## amorphous In-Ga oxide (In:Ga = 1:1), O atom (neighbours Ga at 1.98 Å (which has 5 O), In at 2.18 Å (6 O), In at 2.24 Å (6 O), In at 2.45 Å (4 O); 3.63 Å from the defect) at an O vacancy holding one H (charge -1; as H on metal; the missing O was bonded to 3 In; nearest metals In at 1.7 Å, In at 1.9 Å, In at 2.4 Å, Ga at 3.4 Å and In at 3.4 Å)
HSE06 on r²SCAN geometries results
remark: such values missed their lab check; a learned potential made the glass; metals trap two of the electrons, and in HSE06 such forms are almost never as stable as charge +1
quadrupole coupling C_Q of ¹⁷O: 2.40 MHz
field-gradient asymmetry η: 0.11

## amorphous InGaZnO4 cooled from the melt at 3 K/ps, O atom (bonded to 1 In, 1 Ga and 1 Zn at 1.82 to 2.16 Å), defect-free, quenched sample 3
r²SCAN with semicore states results
remark: such values missed their lab check; a learned potential made the glass
quadrupole coupling C_Q of ¹⁷O: -5.00 MHz

## non-crystalline In-Ga oxide of metal composition In:Ga = 3:1, O atom (bonded to 3 In at 2.07 to 2.11 Å), defect-free, quenched sample 4
DFT-r2SCAN results
remark: such values missed their lab check; a learned potential made the glass
quadrupole coupling C_Q of ¹⁷O: 5.38 MHz
field-gradient asymmetry η: 0.25

## amorphous Ga-Zn oxide (Ga:Zn = 1:5), O atom (bonded to 3 Zn; 3.15 Å from the defect) at interstitial H (charge -1; as a hydroxyl; nearest metals Ga at 2.4 Å, Zn at 2.5 Å, Zn at 2.5 Å, Zn at 2.6 Å and Zn at 3.0 Å)
DFT-r2SCAN results
remark: such values missed their lab check; a learned potential made the glass; it may ionize in a larger cell; metals trap two of the electrons, and in HSE06 such forms are almost never as stable as charge +1; includes a lasting rearrangement of the glass
quadrupole coupling C_Q of ¹⁷O: 4.25 MHz
field-gradient asymmetry η: 0.69

## a-InGaZnO (In:Ga:Zn = 3:2:1), O atom (bonded to 2 In, 1 Ga and 1 Zn; 4.00 Å from the defect) at interstitial H (charge -1; as H on metal; nearest metals Ga at 1.8 Å, In at 2.0 Å, Zn at 2.4 Å, In at 2.5 Å and Ga at 2.8 Å)
HSE06 on r²SCAN geometries results
remark: such values missed their lab check; a learned potential made the glass; usually not the lowest form at this charge; includes a lasting rearrangement of the glass
quadrupole coupling C_Q of ¹⁷O: 1.93 MHz

## a-InGaZnO (In:Ga:Zn = 10:1:1), O atom (bonded to 3 In and 1 Zn; 3.09 Å from the defect) at interstitial H (charge -1; as a hydroxyl; nearest metals In at 2.6 Å, Ga at 2.7 Å, In at 2.7 Å, In at 2.7 Å and In at 2.8 Å)
HSE06 on r²SCAN geometries results
remark: such values missed their lab check; a learned potential made the glass; it may ionize in a larger cell; metals trap two of the electrons, and in HSE06 such forms are almost never as stable as charge +1
quadrupole coupling C_Q of ¹⁷O: 4.86 MHz

## a-InGaZnO (In:Ga:Zn = 1:3:2), O atom (bonded to 3 Ga at 1.85 to 1.86 Å), defect-free, quenched sample 7
DFT-r2SCAN results
remark: such values missed their lab check; a learned potential made the glass
quadrupole coupling C_Q of ¹⁷O: 5.54 MHz
field-gradient asymmetry η: 0.14

## amorphous In-Ga-Zn oxide (In:Ga:Zn = 3:1:2), O atom (bonded to 2 In and 1 Ga; to 2 In, 1 Ga and 1 Zn without the defect; 3.48 Å from the defect) at an O vacancy (charge +2; the missing O was bonded to 1 In, 1 Ga and 2 Zn; nearest metals Zn at 2.0 Å, Zn at 2.3 Å, In at 2.6 Å, Ga at 2.6 Å and In at 3.3 Å)
LAK on r²SCAN geometries results
remark: such values missed their lab check; a learned potential made the glass
quadrupole coupling C_Q of ¹⁷O: 4.74 MHz

## a-InGaZnO (In:Ga:Zn = 2:2:1), O atom (bonded to 2 In and 1 Ga; 3.93 Å from the defect) at interstitial H (charge +1; as a hydroxyl; nearest metals Ga at 2.3 Å, Ga at 2.4 Å, Ga at 2.6 Å, Zn at 2.7 Å and In at 2.7 Å)
DFT-r2SCAN results
remark: such values missed their lab check; a learned potential made the glass
quadrupole coupling C_Q of ¹⁷O: 5.58 MHz
field-gradient asymmetry η: 0.83

## amorphous In2O3 (a-In2O3), O atom (bonded to 4 In; 3.14 Å from the defect) at interstitial H (charge -1; as a hydroxyl; nearest metals In at 2.2 Å, In at 2.4 Å, In at 2.5 Å, In at 3.0 Å and In at 3.4 Å)
HSE06 on r²SCAN geometries results
remark: such values missed their lab check; a learned potential made the glass; it may ionize in a larger cell; metals trap two of the electrons, and in HSE06 such forms are almost never as stable as charge +1
quadrupole coupling C_Q of ¹⁷O: -3.39 MHz

## a-InGaZnO (In:Ga:Zn = 2:1:1), O atom (bonded to 3 In; 3.51 Å from the defect) at an O vacancy holding two H (charge +2; as one H on metal and a hydroxyl; the missing O was bonded to 3 In; nearest metals In at 1.9 Å, In at 2.1 Å, In at 2.3 Å, In at 3.1 Å and Ga at 3.3 Å)
HSE06 on r²SCAN geometries results
remark: such values missed their lab check; a learned potential made the glass
quadrupole coupling C_Q of ¹⁷O: 3.28 MHz

## a-InGaZnO (In:Ga:Zn = 3:1:1), O atom (bonded to 2 In and 2 Ga; to 2 In and 1 Ga without the defect; 3.44 Å from the defect) at an O vacancy holding one H (charge -1; as H on metal; the missing O was bonded to 2 In and 1 Zn; nearest metals Ga at 1.1 Å, Zn at 1.8 Å, Zn at 2.0 Å, In at 3.3 Å and Zn at 3.4 Å)
HSE06 on r²SCAN geometries results
remark: such values missed their lab check; a learned potential made the glass; it may ionize in a larger cell; metals trap two of the electrons, and in HSE06 such forms are almost never as stable as charge +1
quadrupole coupling C_Q of ¹⁷O: 2.57 MHz

## amorphous In-Ga-Zn oxide (In:Ga:Zn = 1:2:1), O atom (bonded to 2 Ga and 2 Zn; 3.11 Å from the defect) at an O vacancy (charge +2; the missing O was bonded to 3 Ga; nearest metals Ga at 2.5 Å, Ga at 2.6 Å, Ga at 2.8 Å, Zn at 3.5 Å and Ga at 3.6 Å)
LAK on r²SCAN geometries results
remark: such values missed their lab check; a learned potential made the glass; includes a lasting rearrangement of the glass
quadrupole coupling C_Q of ¹⁷O: 2.63 MHz

## a-InGaZnO (In:Ga:Zn = 2:1:2), O atom (bonded to 3 In; 3.05 Å from the defect) at interstitial H (charge -1; as H on metal; nearest metals Zn at 1.6 Å, In at 2.0 Å, Zn at 2.8 Å, Zn at 3.5 Å and Zn at 3.6 Å)
LAK on r²SCAN geometries results
remark: such values missed their lab check; a learned potential made the glass; usually not the lowest form at this charge
quadrupole coupling C_Q of ¹⁷O: 4.12 MHz

## amorphous In-Ga oxide (In:Ga = 1:2), O atom (bonded to 2 In and 2 Ga at 1.86 to 2.56 Å), defect-free, quenched sample 1
DFT-r2SCAN results
remark: such values missed their lab check; a learned potential made the glass
quadrupole coupling C_Q of ¹⁷O: 3.68 MHz
field-gradient asymmetry η: 0.63

## non-crystalline Ga-Zn oxide of metal composition Ga:Zn = 1:1, O atom (bonded to 1 Ga and 3 Zn; 3.49 Å from the defect) at interstitial H (charge +1; as a hydroxyl; nearest metals Ga at 2.4 Å, Ga at 2.5 Å, Ga at 2.5 Å, Zn at 2.6 Å and Zn at 2.7 Å)
LAK on r²SCAN geometries results
remark: such values missed their lab check; a learned potential made the glass
quadrupole coupling C_Q of ¹⁷O: 2.46 MHz

## amorphous Ga2O3 (a-Ga2O3), O atom (bonded to 4 Ga; 3.14 Å from the defect) at interstitial H (charge -1; as a hydroxyl; nearest metals Ga at 2.6 Å, Ga at 2.6 Å, Ga at 2.8 Å, Ga at 2.8 Å and Ga at 2.9 Å)
HSE06 on r²SCAN geometries results
remark: such values missed their lab check; a learned potential made the glass; metals trap two of the electrons, and in HSE06 such forms are almost never as stable as charge +1
quadrupole coupling C_Q of ¹⁷O: 2.91 MHz

## non-crystalline In-Zn oxide of metal composition In:Zn = 1:3, O atom (bonded to 2 In and 2 Zn; to 2 In and 3 Zn without the defect; 2.84 Å from the defect) at interstitial H (charge -1; as a hydroxyl; nearest metals Zn at 2.3 Å, Zn at 2.4 Å, In at 2.7 Å, Zn at 2.7 Å and Zn at 2.8 Å)
HSE06 on r²SCAN geometries results
remark: such values missed their lab check; a learned potential made the glass; it may ionize in a larger cell; metals trap two of the electrons, and in HSE06 such forms are almost never as stable as charge +1
quadrupole coupling C_Q of ¹⁷O: -1.43 MHz

## a-InGaZnO (In:Ga:Zn = 4:2:3), O atom (bonded to 1 In and 2 Zn at 1.89 to 2.02 Å), defect-free, quenched sample 1
HSE06 on r²SCAN geometries results
remark: such values missed their lab check; a learned potential made the glass
quadrupole coupling C_Q of ¹⁷O: 4.94 MHz

## a-InGaZnO (In:Ga:Zn = 1:1:2), O atom (bonded to 1 In, 1 Ga and 1 Zn; 3.62 Å from the defect) at interstitial H (charge -1; as a hydroxyl; nearest metals Ga at 2.4 Å, In at 2.6 Å, Zn at 2.9 Å, Ga at 3.1 Å and Ga at 3.3 Å)
DFT-r2SCAN results
remark: such values missed their lab check; a learned potential made the glass; metals trap two of the electrons, and in HSE06 such forms are almost never as stable as charge +1; includes a lasting rearrangement of the glass
quadrupole coupling C_Q of ¹⁷O: 4.24 MHz
field-gradient asymmetry η: 0.15

## non-crystalline In-Ga oxide of metal composition In:Ga = 1:5, O atom (bonded to 1 In and 2 Ga; 3.10 Å from the defect) at interstitial H (charge -1; as a hydroxyl; nearest metals Ga at 2.3 Å, Ga at 2.4 Å, In at 2.6 Å, Ga at 2.8 Å and Ga at 3.0 Å)
DFT-r2SCAN results
remark: such values missed their lab check; a learned potential made the glass; metals trap two of the electrons, and in HSE06 such forms are almost never as stable as charge +1
quadrupole coupling C_Q of ¹⁷O: 4.69 MHz
field-gradient asymmetry η: 0.43

## amorphous In-Ga-Zn oxide (In:Ga:Zn = 1:1:4), O atom (bonded to 5 Zn; to 4 Zn without the defect; 2.77 Å from the defect) at interstitial H (charge -1; as H on metal; nearest metals Zn at 1.6 Å, Zn at 2.0 Å, Zn at 2.5 Å, Zn at 2.7 Å and Zn at 3.1 Å)
HSE06 on r²SCAN geometries results
remark: such values missed their lab check; a learned potential made the glass; usually not the lowest form at this charge
quadrupole coupling C_Q of ¹⁷O: 3.62 MHz

## non-crystalline In-Zn oxide of metal composition In:Zn = 1:5, O atom (bonded to 2 In and 2 Zn; 3.27 Å from the defect) at an O vacancy holding one H (charge +1; as H on metal; the missing O was bonded to 3 In; nearest metals In at 2.1 Å, In at 2.2 Å, In at 2.9 Å, In at 3.5 Å and Zn at 3.6 Å)
DFT-r2SCAN results
remark: such values missed their lab check; a learned potential made the glass
quadrupole coupling C_Q of ¹⁷O: 2.08 MHz
field-gradient asymmetry η: 0.47

## non-crystalline In-Ga oxide of metal composition In:Ga = 2:1, O atom (bonded to 2 In and 1 Ga; 3.19 Å from the defect) at an O vacancy holding one H (charge -1; as H on metal; the missing O was bonded to 2 In and 1 Ga; nearest metals In at 1.4 Å, In at 1.9 Å, Ga at 2.2 Å, In at 3.4 Å and In at 3.4 Å)
HSE06 on r²SCAN geometries results
remark: such values missed their lab check; a learned potential made the glass; metals trap two of the electrons, and in HSE06 such forms are almost never as stable as charge +1
quadrupole coupling C_Q of ¹⁷O: 4.11 MHz

## non-crystalline In-Zn oxide of metal composition In:Zn = 2:1, O atom (bonded to 2 In and 2 Zn at 2.03 to 2.17 Å), defect-free, quenched sample 2
r²SCAN with semicore states results
remark: such values missed their lab check; a learned potential made the glass
quadrupole coupling C_Q of ¹⁷O: -3.36 MHz

## a-InGaZnO (In:Ga:Zn = 4:1:1), O atom (neighbours Ga at 1.86 Å (which has 4 O), Zn at 2.03 Å (4 O), Zn at 2.07 Å (4 O), In at 2.30 Å (4 O); 2.62 Å from the defect) at an O vacancy (charge 0; the missing O was bonded to 1 In, 1 Ga and 2 Zn; nearest metals Ga at 1.6 Å, In at 1.7 Å, Zn at 2.4 Å, Zn at 2.5 Å and Zn at 3.5 Å)
HSE06 on r²SCAN geometries results
remark: such values missed their lab check; a learned potential made the glass
quadrupole coupling C_Q of ¹⁷O: -3.28 MHz
field-gradient asymmetry η: 0.62

## amorphous In-Ga-Zn oxide (In:Ga:Zn = 5:1:3), O atom (bonded to 3 In and 1 Zn; 3.21 Å from the defect) at an O vacancy holding one H (charge +1; as H on metal; the missing O was bonded to 2 In and 1 Zn; nearest metals In at 2.1 Å, In at 2.1 Å, Zn at 2.2 Å, In at 3.2 Å and Zn at 3.2 Å)
DFT-r2SCAN results
remark: such values missed their lab check; a learned potential made the glass
quadrupole coupling C_Q of ¹⁷O: 3.33 MHz
field-gradient asymmetry η: 0.74

## amorphous In-Zn oxide (In:Zn = 1:1), O atom (bonded to 2 In and 1 Zn; 2.81 Å from the defect) at interstitial H (charge -1; as H on metal; nearest metals Zn at 1.7 Å, In at 1.9 Å, Zn at 2.5 Å, Zn at 3.2 Å and In at 3.3 Å)
DFT-r2SCAN results
remark: such values missed their lab check; a learned potential made the glass; usually not the lowest form at this charge
quadrupole coupling C_Q of ¹⁷O: 4.83 MHz
field-gradient asymmetry η: 0.70

## non-crystalline Ga-Zn oxide of metal composition Ga:Zn = 5:1, O atom (neighbours Ga at 1.85 Å (which has 4 O), Ga at 1.88 Å (3 O), Zn at 2.18 Å (5 O); 2.71 Å from the defect) at an O vacancy (charge 0; the missing O was bonded to 3 Ga; nearest metals Ga at 1.5 Å, Ga at 1.9 Å, Ga at 2.5 Å, Ga at 3.1 Å and Ga at 3.5 Å)
DFT-r2SCAN results
remark: such values missed their lab check; a learned potential made the glass; the sign means little, as η is near 1
quadrupole coupling C_Q of ¹⁷O: 3.71 MHz
field-gradient asymmetry η: 0.96

## a-InGaZnO (In:Ga:Zn = 5:1:6), O atom (bonded to 1 In and 3 Zn; 3.11 Å from the defect) at interstitial H (charge -1; as a hydroxyl; nearest metals Zn at 2.3 Å, In at 2.6 Å, In at 2.8 Å, Zn at 2.9 Å and In at 2.9 Å)
LAK on r²SCAN geometries results
remark: such values missed their lab check; a learned potential made the glass; it may ionize in a larger cell; metals trap two of the electrons, and in HSE06 such forms are almost never as stable as charge +1
quadrupole coupling C_Q of ¹⁷O: -3.11 MHz

## a-InGaZnO (In:Ga:Zn = 1:3:6), O atom (bonded to 1 Ga and 3 Zn; 3.97 Å from the defect) at interstitial H (charge -1; as a hydroxyl; nearest metals Ga at 2.4 Å, Zn at 2.5 Å, Zn at 2.6 Å, Zn at 2.7 Å and Ga at 2.9 Å)
DFT-r2SCAN results
remark: such values missed their lab check; a learned potential made the glass; metals trap two of the electrons, and in HSE06 such forms are almost never as stable as charge +1; includes a lasting rearrangement of the glass
quadrupole coupling C_Q of ¹⁷O: 2.89 MHz
field-gradient asymmetry η: 0.60